crystal & space group & case & functional & result \\
\hline
Ru & P6_3/mmc, #194 & solute W on the (0001) surface, unreconstructed, with the A step (close-packed, with a square microfacet), on the vicinal (01-19) surface with terraces 10.5 Å wide on average, between A and B steps in turn, one W per 8.1 Å of step, with W in place of a step-edge Ru atom & PBEsol & z − z(unrelaxed step edge) -0.17 angstrom; Δx from the unrelaxed step edge (+x towards the lower terrace) -0.01 angstrom; closest W-Ru contact 2.50 angstrom \\
Rh & Fm-3m, #225 & solute Sn on the (111) surface, unreconstructed, with the B step (close-packed, with a triangular microfacet), on the vicinal (332) surface with terraces 12.3 Å wide, one Sn per 8.0 Å of step, with Sn in place of a step-edge Rh atom & PBEsol & z − z(unrelaxed step edge) 0.14 angstrom; Δx from the unrelaxed step edge (+x towards the lower terrace) 0.03 angstrom; closest Sn-Rh contact 2.71 angstrom \\
Co & Fm-3m, #225 & adsorbed atomic H on the (111) surface, unreconstructed, with the B step (close-packed, with a triangular microfacet), on the vicinal (332) surface with terraces 11.3 Å wide, one H per 7.3 Å of step, with H at the step, bonded to 2 Co of the step's foot, 1 Co of the terrace and 1 Co of the step's edge & PBEsol & z − z(unrelaxed step edge) -0.91 angstrom; Δx from the unrelaxed step edge (+x towards the lower terrace) 1.50 angstrom; closest H-Co contact 1.77 angstrom \\